Calculated properties

Within PET-OMat-S (machine-learned potential), CsGd2RbSe4 in #10 is found to have an energy relative to the composition-weighted average of RbGdSe2 and CsGdSe2 in their R-3m forms of 4.488 meV/atom.